Calculated properties

Sn-doped wurtzite ZnO with Sn on 2.08% of cation sites and charge-compensating vacancies on 2.08% of cation sites, stress-free, one quasi-random Zn46SnO48 cell, lowest unconstrained path found for polarization reversal in 48 formula units by LDA (remark: not checked against measurements) → switching barrier Eb 55.8 meV per formula unit
monoclinic (P21/c) Hf0.5Zr0.5O2 with Ca on 6.25% of the cation sites and compensating vacancies on 3.12% of the O sites, clamped to the polar phase's (001) plane at -2% biaxial strain, in its own lowest orientation, one quasi-random Hf15Zr15Ca2O62 cell by LDA (remark: not checked against measurements) → energy relative to the polar orthorhombic Pca2_1 film -12.7 meV per formula unit
a-Ta2O5 functionalized with OH at 4.7 groups/nm², O atom (bonded to H and C; donating an H bond to O) of intact adsorbed acetic acid, coverage 0.79 per nm² by PBEsol ΔSCF on r2SCAN+rVV10 geometries (remark: its lab check passed, but had no case like this; one small patch, and a learned potential made the glass; the surface is metastable, as it has a lower form; at best metastable, as a reacted form is lower) → O 1s core ionization energy (relative to the vacuum level of the surface with no adsorbate, calibrated using one experimental peak) 538.57 eV, O 1s chemical shift referenced to the substrate's own O 1s line 3.23 eV
single P atom adsorbed on W(211) by RPBE (remark: the same calculation in r2SCAN+rVV10 missed its lab check on barriers) → hopping diffusion barrier E_hop along the lowest-barrier direction 0.584 eV, Ed (hopping, second easiest direction) 0.963 eV
Pca2₁ HfO2 with 6.25% Gd on cation sites, compensated by vacancies on 1.56% of O sites, (001) film at +3% biaxial strain, one quasi-random Hf30Gd2O63 cell, uniform polarization reversal with oxygen crossing the cation planes, through Pbcm by LDA (remark: the same calculation in r2SCAN+rVV10 missed its lab check; real films switch at far lower fields) → ideal coercive field from the steepest point of the switching energy profile, forward 16.6 MV/cm, Ec,int from the path's maximum slope, backward direction 15.9 MV/cm
additional rhodium atom in an a-C:H matrix with 36 atomic percent hydrogen, charge +1, mean over cells' lowest sites by r2SCAN (remark: the glass is a bond-switching model) → Bader effective charge of Rh, positive for electron loss 0.45 e, net magnetic moment (spin) 1 μB
heavily doped InP (F-43m) with 3.12% substitution of In by Mn ([Mn] = 6.1×10²⁰ cm⁻³), periodic array of neutral dopants, at the undoped r2SCAN+rVV10 lattice, site symmetry -43m, no spin-orbit coupling by LAK on r2SCAN geometries (remark: not checked against measurements) → depth of EF below the valence-band edge for rigid undoped-host bands with the same hole count 0.166 eV, N(EF) of the undoped host with rigid bands at the same hole concentration 5.7e+21 per eV per cm³
tantalum (space group Im-3m), Rh on a lattice site (Rh_Ta) by RPBE on r2SCAN geometries (remark: not checked against measurements) → solution energy of Rh relative to bulk Rh -1.31 eV
gaseous Si(CH2tBu)Cl3, name: trichloro(neopentyl)silane by CCSD(T)//ωB97X-D3(BJ) (remark: not checked against measurements) → IE_v 10.81 eV, ionization energy (adiabatic) 9.92 eV, negative-ion vertical detachment energy 2.46 eV
bare wurtzite ZnO(10-10), F atom (bonded to Zn of the surface) of reacted NF3 (split into FN (on O) and 2 × F (on Zn)), coverage 0.75 per nm² by r2SCAN ΔSCF on r2SCAN+rVV10 geometries (remark: its lab check passed, but had no case like this; other products may be lower; less sure, as electrons probably drifted into a level that the hole pulls down) → F 1s core ionization energy (relative to the vacuum level of the surface with no adsorbate, calibrated using one experimental peak) 688.08 eV
the aqueous cleavage of the Si-O bond of Si(OSiH3)(OH)2-OH (a cluster model of SiO2) by HF2⁻ with NH4⁺, 3 further explicit waters, etchant at 1 mol/L, its parts already together, associative path by ωB97M-V/C-PCM//B3LYP-D4 (remark: this method missed its lab check) → effective activation Gibbs energy at 25 °C (maximum rise above the lowest preceding minimum, reactants included) 47.1 kJ/mol, log10 of the Eyring rate constant per bond (s⁻¹) at 25 °C and 1 M preassociated etchant 4.5
3C-silicon carbide (space group F-43m), Co-on-Si substitution (Co_Si), net spin 3 μB at charge 0 and 4 μB at charge -1, in a metastable form at charge 0 by r2SCAN (remark: a lower electronic state was found; the spin is unsure; this method missed its lab check) → (0/-) thermodynamic transition level above the valence band edge 0.91 eV, (0/-) thermodynamic transition level below the conduction band edge 0.82 eV